1. CaY2O4 [Cmcm, #63]: r²SCAN cell parameter a 3.299 Å, lattice constant b 10.99 Å, c-axis length 10.88 Å, density 4.744 g/cc, average nearest-neighbor distance 2.251 Å
2. Si5CGe4 [I-4m2, #119], external pressure of 3 GPa: rMS-RPBEl near-Fermi-level density of states (DOS, window half-width ≈ 0.2 eV) 0.037 states/eV per atom
3. Sr2TiRuO6 [I4/m, #87], external pressure of 20 GPa: SevenNet-l3i5 (machine-learned potential) cell volume per atom 11.2 Å3/atom
4. NbCu5 [F-43m, #216]: r²SCAN cell volume per atom 12.6 Å3/atom
5. GaGeP [P3m1, #156], [0001]–[11-20] shear strain: +3%: HSE06 calculated lowest direct bandgap 1.483 eV, strain energy E_s 3.008 meV/atom, σ_shear 1.509 GPa
6. CaWO3 [R-3c, #167]: GGA-PBEsol near-Fermi-level density of states (DOS, window half-width ≈ 0.2 eV) 0.440 states/eV per atom
7. KNbO3 [Amm2], +0.8% biaxial strain in the (010) plane: HSE06 calculated energy band gap 3.43 eV
8. Cs4Au3Ag [Pmm2, #25]: GGA-PBEsol heat of formation -0.15 eV per atom
9. ordered Sn0.25Ge0.75 [R3m, #160], +0.5% isotropic strain within the (0001) plane: SevenNet-l3i5 (machine-learned potential) cell volume per atom 26.5 Å3/atom
10. SnPb5SiC [I-4, #82]: AM05 (remark: doubtful: it includes the strain energy of another functional's geometry) heat of formation 0.69 eV per atom
11. LiBeAs [P63/mmc, #194]: PET-OMat-S (machine-learned potential) heat of formation -0.45 eV per atom
12. Pd5Al [C2/m, #12], keeping the Pd5Sn lattice: r²SCAN lowest q = 0 optical phonon frequency ν_opt (minus sign if imaginary) 61.40 cm-1